Q: What does r²SCAN+rVV10 give for an M-phase (P21/c) Hf0.5Zr0.5O2 (001) film with 6 layers of metal ions and vacuum on both sides (Hf and Zr in alternate planes, 2×1 cell, bare, doped with 2 Gd for Hf and 1 O vacancy per 53 Å² cell, dopants in the second cation layer at the face with the lower vacuum level before doping) (remark: not checked against measurements; includes a lasting rearrangement of the host)?
A: The ⟨ECoN⟩ of Gd is 5.9, the average bond length d_avg at the Gd site is 2.281 Å, the average q_Bader(Gd) is 2.10 e, the Gd–Gd nearest-neighbour separation is 3.64 Å, the separation of the closest Gd–V_O pair is 1.86 Å and the mean bond-vector change far from the dopant atoms is 0.07 Å.